First-principles data

With optB88-vdW, we obtain for the (11-20) surface plane of IrRhCoCu (space group #156) (5.3 Å thick film) an electronic DOS in a window of about ±0.2 eV centered on the Fermi energy of 1.383 states/eV per atom, a spin polarisation in the vicinity of the Fermi level of -13.54 % and a maximum atom-resolved spin moment of 1.844 μB.